Ti3Rh (Cmcm), (001) surface, 13.1 Å film / r2SCAN+SOC / electronic DOS in a window of about ±0.2 eV centered on the Fermi energy: 1.051 states/eV per atom
TiTa6Nb2 (P-3m1) / r2SCAN+SOC / electronic DOS in a window of about ±0.2 eV centered on the Fermi energy: 1.364 states/eV per atom
tetragonal WZnAl₂ (I-4m2) / r2SCAN+D3(BJ) / electronic DOS in a window of about ±0.2 eV centered on the Fermi energy: 0.122 states/eV per atom
TaNbC2 (I41/amd), (001) surface, 6.7 Å film / HSE06 / electronic DOS in a window of about ±0.2 eV centered on the Fermi energy: 0.266 states/eV per atom
tetragonal Y₄HfN₅(110) surface (I4/m), 21.3 Å thick film / HSE12s / electronic DOS in a window of about ±0.2 eV centered on the Fermi energy: 0.194 states/eV per atom
orthorhombic La₂NiSb(010) surface (Pnma), 11.2 Å thick film / HSE06 / electronic DOS in a window of about ±0.2 eV centered on the Fermi energy: 0.618 states/eV per atom
delta′-Ti₂N / HISS / electronic DOS in a window of about ±0.2 eV centered on the Fermi energy: 0.282 states/eV per atom
trigonal BaSr(10-10) surface (P-3m1), 14.7 Å thick film / HSE06 / electronic DOS in a window of about ±0.2 eV centered on the Fermi energy: 1.311 states/eV per atom
MnP-type ZrTe(110) surface, 8.3 Å thick film / r2SCAN+D3(BJ)-ATM+SOC / electronic DOS in a window of about ±0.2 eV centered on the Fermi energy: 0.682 states/eV per atom
tetragonal FePt₂Ni (I-4m2) / LDA / electronic DOS in a window of about ±0.2 eV centered on the Fermi energy: 1.205 states/eV per atom / mean carrier speed at the Fermi energy: 2.240 10⁵ m/s / spin polarisation near the Fermi level: -39.78 % / largest local magnetic moment (spin contribution): 2.904 μ_B
Ni3Ge (Pmmn), (100) surface, 8.1 Å film / TASK / electronic DOS in a window of about ±0.2 eV centered on the Fermi energy: 0.859 states/eV per atom
tetragonal Ag₃Cu(100) surface (P4/nmm), 4.3 Å thick film / LDA / electronic DOS in a window of about ±0.2 eV centered on the Fermi energy: 0.268 states/eV per atom
monoclinic Mg₂GaGe (P2₁/m) / LDA / electronic DOS in a window of about ±0.2 eV centered on the Fermi energy: 0.229 states/eV per atom
TiTaIr2 (P4/mmm), (110) surface, 10.2 Å film / r2SCAN+SOC / electronic DOS in a window of about ±0.2 eV centered on the Fermi energy: 0.700 states/eV per atom
PdNi₄, (110) slab, ≈8-Å-thick layer, film plane {210} in the underlying cubic frame / HSEsol / electronic DOS in a window of about ±0.2 eV centered on the Fermi energy: 0.254 states/eV per atom / spin polarisation near the Fermi level: -15.68 % / largest local magnetic moment (spin contribution): 1.071 μ_B
Nb5VW4 (P4/mmm) / HISS / electronic DOS in a window of about ±0.2 eV centered on the Fermi energy: 0.775 states/eV per atom
tetragonal Nb₅Cu(110) surface (P4/mmm), 4.7 Å thick film / GAM / electronic DOS in a window of about ±0.2 eV centered on the Fermi energy: 1.377 states/eV per atom
CaAuZn₃, (100) slab, thickness of about 8 Å, with substitution of the outermost Au by Cu / HSE06 / electronic DOS in a window of about ±0.2 eV centered on the Fermi energy: 0.393 states/eV per atom
orthorhombic MoNi₅(100) surface (Cmmm), 7.1 Å thick film / r²SCAN / electronic DOS in a window of about ±0.2 eV centered on the Fermi energy: 1.067 states/eV per atom
orthorhombic Pd₄Te(010) surface (Fdd2), 9.9 Å thick film / vdW-DF-cx / electronic DOS in a window of about ±0.2 eV centered on the Fermi energy: 0.854 states/eV per atom
rhombohedral Y₂NO(10-10) surface (R-3m), 9.8 Å thick film / r2SCAN+D3(BJ) / electronic DOS in a window of about ±0.2 eV centered on the Fermi energy: 0.256 states/eV per atom
In3Se (R-3m), (11-20) surface, 5.9 Å film / rev-vdW-DF2 / electronic DOS in a window of about ±0.2 eV centered on the Fermi energy: 0.278 states/eV per atom
hexagonal YPdZn(10-10) surface (P-62m), 18.7 Å thick film / HSE06 / electronic DOS in a window of about ±0.2 eV centered on the Fermi energy: 0.617 states/eV per atom
trigonal TaMoAs₂(10-10) surface (P-3m1), 5.7 Å thick film / r²SCAN / electronic DOS in a window of about ±0.2 eV centered on the Fermi energy: 0.766 states/eV per atom
tetragonal Mg₄Sc₅Ni(110) surface (P4/mmm), 9.0 Å thick film / r²SCAN / electronic DOS in a window of about ±0.2 eV centered on the Fermi energy: 1.027 states/eV per atom / spin polarisation near the Fermi level: 19.46 % / largest local magnetic moment (spin contribution): 0.499 μ_B
tetragonal Zr₂PdAl₂(100) surface (P4/mbm), 9.7 Å thick film / PBEsol / electronic DOS in a window of about ±0.2 eV centered on the Fermi energy: 0.772 states/eV per atom
orthorhombic TaW₃Mo₈(001) surface (Immm), 9.4 Å thick film / MS-B86bl / electronic DOS in a window of about ±0.2 eV centered on the Fermi energy: 0.952 states/eV per atom
Mn2Fe (C2/m) / BEEF-vdW / electronic DOS in a window of about ±0.2 eV centered on the Fermi energy: 1.177 states/eV per atom
monoclinic AgIn(100) surface (P2₁/m), 13.0 Å thick film / r²SCAN / electronic DOS in a window of about ±0.2 eV centered on the Fermi energy: 0.329 states/eV per atom
ScAu₈Ag₂, (100) slab, film thickness ~14 Å, plane indexed on the ordered lattice, Zn replacing the outermost Ag atoms / r²SCAN / electronic DOS in a window of about ±0.2 eV centered on the Fermi energy: 0.285 states/eV per atom
monoclinic PtPd₈As₂(110) surface (C2/m), 7.7 Å thick film / PBEsol / electronic DOS in a window of about ±0.2 eV centered on the Fermi energy: 0.655 states/eV per atom
ScRhPtIn, (100) slab, thickness of about 11 Å, with substitution of the outermost In by Sn / HSE06 (remark: doubtful) / electronic DOS in a window of about ±0.2 eV centered on the Fermi energy: 0.322 states/eV per atom